Calculated properties

- Sr2PdGa10 (I4/mmm), Na substituting for Sr, 1 in 4: DFT (r2SCAN) lattice constant a 4.361 Å, lattice constant c 27.04 Å, mean distance from the doped site to its 16 nearest neighbours 3.384 Å, change in volume per atom -0.854 %
- SrAuP (I-4m2), neutral oxygen in an interstitial position, periodic cell with 30 atoms: DFT (PBEsol) density of states within about 0.4 eV of the Fermi level 0.211 states/eV per atom
- In7NP6 (Cm), silicon substituting for indium (site 3 of 7), on 1 of 21 sublattice sites: SG4 (remark: doubtful: it includes the strain energy of another functional's geometry) substitution energy 0.3 eV
- CuGaBr4 (C2): evGW0@r2SCAN median energy of the optical transitions 9.469 eV
- K5AuI4 (I4/mmm): SevenNet-l3i5+D3(BJ) (machine-learned potential) (remark: without LO-TO splitting) top optical phonon 114 cm⁻¹
- (110) Co2AlSi surface (Fm-3m), 5.9 Å thick: BEEF-vdW work function 5.1 eV
- ordered Hf0.25Ti0.75Se2 (P1): DFT (PBEsol) energy of formation -1.0 eV per atom
- Ti3CuAl2 (P2/m), neutral aluminum vacancy (site 2 of 3), 24-atom supercell, referenced to the pure elements: DFT-LDA (remark: doubtful: it includes the strain energy of another functional's geometry) defect formation energy 3.0 eV
- Hf2Pt3Pd3 (P63/mmc), neutral hafnium vacancy (site 1 of 2), 32-atom supercell, referenced to the pure elements: mBEEF (remark: doubtful: it includes the strain energy of another functional's geometry) defect formation energy 6.6 eV
- Sc4Ru3Pd (P4/mmm), platinum substituting for palladium, on 1 of 4 sublattice sites: SevenNet-0 (machine-learned potential) substitution energy -0.8 eV
- Mg2SiO4 (Fddd), (001) surface, 5.4 Å film: DFT (r2SCAN) ionization potential 7.1 eV
- Al2Te2ClI (Cm), Hg substituting for Al (next to 1 Cl), 1 in 12: rVV10 (remark: doubtful) substitution energy 2.7 eV
- Sc8Se6Te5S (Pm): HSE06+D3 calculated band gap 1.2 eV
- (001) MnSe2O5 surface (C2/c), 12.7 Å thick: DFT (PBEsol) electron affinity 3.4 eV
- (11-20) InSnSb surface (P3m1), 4.3 Å thick: DFT (PBEsol) density of states within about 0.2 eV of the Fermi level 0.515 states/eV per atom
- La3NiAlS7 (P63): PBEsol+DMFT (remark: not the ground state) largest lasting moment of a d shell in the paramagnet 1.759 μB, largest instantaneous moment of a d shell 1.839 μB